Computed values

r²SCAN run on InLiGe₂O₆ in C2/c finished: [101̄] hole mass = 1.4 m0, hole effective mass along the b axis = 4.2 m0, hole effective mass at 23° from the c* axis = 8.4 m0
r²SCAN run on ScRh2Si2 in I4/mmm finished: DOS at E_F = 0.41 per eV per atom
r2SCAN+rVV10 shifted to the HSE06 gap run on InTmPbBr₆ in P3̄1c (remark: 4f levels left out) finished: energy at which direct absorption first reaches 1 per micrometre = 3.83 eV, calculated offset of the absorption onset above the band gap = 0.05 eV, energy at which direct absorption first reaches 10 per micrometre = 4.06 eV, α at 589 nm (direct transitions only) = 0.00 per μm, maximum theoretical PV efficiency for a 0.5-micrometer-thick absorber (direct absorption only) = 0.2 %
r²SCAN run on CaMnPdAs2 in I-4m2 finished: magnetization = 0.48 T, spin polarization at E_F = -28 %